Computed values

Within r2SCAN meta-GGA, a (110)-oriented Ag2In3Bi surface [Fmm2] (7.4 Å thin film) is found to have an E_surf of 0.44 J/m2.

V substituting for Ti in D022 TiAl3 [I4/mmm] (1 in 9) was studied in HISS, where its density of states within about 0.4 eV of the Fermi energy equals 0.309 states/eV per atom.

Within HSE06 hybrid DFT, a (100)-oriented BaZn2AsSb surface [P4/nmm] (7.3 Å thin film) (remark: doubtful: it includes the strain energy of another functional's geometry) is found to have an E_surf of 0.44 J/m2.

Within r2SCAN meta-GGA, Nb replacing Al in ZnAl2O4 spinel [Fd-3m] (sublattice concentration 1/8) is found to have a substitutional energy of 4.14 eV.

Within r2SCAN meta-GGA, the (010) surface of Cs2TlAs [P21/m] (9.9 Å film) is found to have an ionization potential of 2.33 eV.

V substituting for Ta in Ti5Ta [P-62m] (1 in 6) was studied in GGA-PBEsol, where its density of states within about 0.4 eV of the Fermi energy equals 1.420 states/eV per atom.

a (110)-oriented bcc Fe surface (7.9 Å thin film) was studied in PET-OMat-S (machine-learned potential), where its E_surf equals 2.58 J/m2. As measured, Fe (Im-3m) has a mean surface energy of 2 J/m².

a (101)-oriented Gd2O2Te surface [I4/mmm] (3.7 Å thin film) was studied in EV93, where its electron affinity (EA) equals 1.65 eV.

Within DFT-LDA, Si35C34O [P3] is found to have a computed largest E_g near the Fermi energy of 1.405 eV.

a (100)-oriented Ta5Mo4 surface [I4/mmm] (14.5 Å thin film) was studied in HSE06 hybrid DFT, where its work function Φ equals 4.00 eV.

Within optB88-vdW, a (100)-oriented Cd4HgSeTe4 surface [Imm2] (9.1 Å thin film) (remark: doubtful: it includes the strain energy of another functional's geometry) is found to have an E_surf of 0.32 J/m2.

A (010) film of Sr2Ag2Ge (thickness: approx. 12 Å, indexing: ordered cell, substitution: Zn for outermost Ag) was studied in HSE06 hybrid DFT, where its density of states within about 0.2 eV of the Fermi energy equals 0.334 states/eV per atom.

Within DFT-LDA, a (100) film of CaZnGa3 (about 8 Å thick) is found to have a computed bandgap of 0.00 eV.

Ba2CuSi2O7 [P-42_1m] was studied in r2SCAN meta-GGA, where its net magnetic moment μ equals 0.08 μ_B/atom.

Within r2SCAN+rVV10, Cs2PbSn2Te4 [C2/m] is found to have a conduction-band effective mass of 0.29 m₀.

Sc6O4N [C2] was studied in SevenNet-l3i5 (machine-learned potential), where its K_0 equals 157 GPa.

Br substituting for O in α-SnO [P4/nmm] (1 in 16) was studied in optB86b-vdW (remark: doubtful: it includes the strain energy of another functional's geometry), where its substitutional energy equals 4.05 eV.

MnPt4Zn3 [Pmmm] was studied in GGA-PBEsol, where its ν (Hill average) equals 0.332, its longitudinal sound velocity v_l (polycrystalline) equals 4.456 km/s, its isotropic aggregate V_S equals 2.236 km/s and its Debye temperature from elastic wave velocities equals 309.4 K.

A neutral Ag interstitial in K2NaAg3C6N6 [P-31m] (54-atom supercell, elemental reference states) was studied in GGA-PBEsol, where its defect formation enthalpy ΔH_f equals 1.77 eV.

ZrTa5Ru8Ga2 [P2/m] was studied in PET-MAD-S 1.6 (machine-learned potential), where its mean atomic volume equals 15.6 Å³ per atom.

Re substituting for Ti in rock-salt TiN [Fm-3m] (1 in 16) was studied in DFT-LDA (remark: doubtful: it includes the strain energy of another functional's geometry), where its substitutional energy equals 4.91 eV.

VHf2Se4S2 [C2/m] was studied in HSE06 hybrid DFT, where its largest single-site spin moment (m_max) equals 1.144 μ_B.

Within GGA-PBEsol, a (11-20)-oriented BaAlSnH surface [P3m1] (11.4 Å thin film) is found to have an ionization potential of 3.86 eV.

Within r2SCAN+SOC, a neutral vacancy on the Nb sublattice (next to 1 Ge, 7 Mo and 6 Nb) in Nb6Mo5Ge [C2/m] (24-atom supercell, elemental reference states) (remark: doubtful: it includes the strain energy of another functional's geometry) is found to have a defect formation enthalpy ΔH_f of 4.22 eV.

Within SevenNet-l3i5 (machine-learned potential), a neutral H interstitial in Y6RuO12 [R-3] (38-atom cell, from the pure elements) is found to have a defect formation enthalpy ΔH_f of -1.33 eV.

Within GGA-PBEsol, a neutral vacancy on the Zr sublattice in Zr2PtGa3 [P6_3/mmc] (36-atom supercell) is found to have a density of states within about 0.4 eV of the Fermi energy of 0.699 states/eV per atom.

Within r2SCAN meta-GGA, Hg replacing Zn (site 2 of 2) in CdZn2Te3 [C222_1] (sublattice concentration 1/8) is found to have a cell length a of 6.323 Å, a lattice parameter b of 18.79 Å, a c-axis length of 6.303 Å, an average distance from the dopant site to its 4 nearest neighbors of 2.825 Å and a relative change in mean atomic volume of 1.780 %.

La2PTe [R3m] was studied in BEEF-vdW (remark: doubtful: it includes the strain energy of another functional's geometry), where its enthalpy of formation equals -1.61 eV per atom.

a (100)-oriented CoNi3Cu2 surface [Pmn2_1] (4.9 Å thin film) was studied in GGA-PBEsol, where its E_surf equals 2.48 J/m2.

a (001)-oriented Ca2W2N5 surface [C2/m] (5.7 Å thin film) was studied in PET-MAD-S 1.6 (machine-learned potential), where its E_surf equals 0.91 J/m2.

Within GGA-PBEsol, YAuO2 [R-3m] is found to have a single-crystal elastic constant C13 of 100.5 GPa, a single-crystal elastic constant C33 of 290.8 GPa, a single-crystal elastic constant C44 of 8.85 GPa and a ν (Hill average) of 0.394.

The (001) surface of Pt2Cu [Pnma] (8.1 Å film) was studied in r2SCAN meta-GGA, where its density of states within about 0.2 eV of the Fermi energy equals 0.953 states/eV per atom.